Simulation summary

amorphous SiO2 with 4.1 OH per nm², tricarbonyl(2,3-dimethylbutadiene)ruthenium adsorbed on a full inhibitor layer of (dimethylamino)trimethylsilane (bound by SiMe3(NMe2) + H* → SiC3H9* + C2H7N; 2.8 per nm²), less one molecule per cell,, 1.45 nm² cell by optB88-vdW//r2SCAN+rVV10 (remark: not checked against measurements; one patch of a glass that a learned potential made; the slab has a lower form) -> molecular adsorption energy (negative if bound) -0.86 eV
bare Cu(111) surface, 1,3-diisopropylimidazol-2-ylidene adsorbed, A = 1.48 nm² per cell by RPBE//r2SCAN+rVV10 (remark: not checked against measurements) -> molecular adsorption energy (negative if bound) -0.31 eV
amorphous Al2O3 with 7.2 OH per nm², SiH3Cl adsorbed, 1.11 nm² cell by optB88-vdW//r2SCAN+rVV10 (remark: not checked against measurements; includes a surface proton's move; one patch of a glass that a learned potential made; the slab has a lower form) -> molecular adsorption energy (negative if bound) -1.03 eV
hydroxylated monoclinic HfO2(-111), with 2.3 terminal OH and 2.3 bridging OH per nm², tetrakis(dimethylamido)hafnium adsorbed, 1.31 nm² cell by ωB97M-V//r2SCAN+rVV10 (remark: not checked against measurements) -> molecular adsorption energy (negative if bound) -3.34 eV